VCr [#221] / r²SCAN / crystal density: 6.70 g/cm3 / formation energy ΔE_cp relative to the most competing phases: 29 meV per atom / E_coh: 4.05 eV per atom / electronic DOS g(E_F): 0.96 per eV per atom
MnP-type FeP [Pnma] / r²SCAN / crystal density: 6.36 g/cm3 / formation energy ΔE_cp relative to the most competing phases: -74 meV per atom / E_coh: 4.47 eV per atom / electronic DOS g(E_F): 0.10 per eV per atom; vs observed: density = 6.187 g/cm³ (X-ray)